r²SCAN predicts that AuAg3 [I4/mmm] (-1% biaxial strain in the (001) plane) has a mean atomic volume of 17 A^3/atom.
r²SCAN gives tetragonal YRhSi [No. 129] a cell parameter a of 4.056 Å, a length of lattice vector c of 6.843 Å, a density of 6.488 g/cm^3, a nearest-neighbor distance averaged over all atoms of 2.633 Å and an average distance from Si to its 4 nearest neighbors of 2.451 Å.
GGA-PBEsol predicts that tetragonal ordered Rb$_{0.5}$K$_{0.5}$LiSe [No. 99] has a static dielectric constant ε$_0$ of 9.
DFT-LDA gives tetragonal Mo$_2$CuRh [No. 139] an E$_{form}$ of 0.1 eV per atom.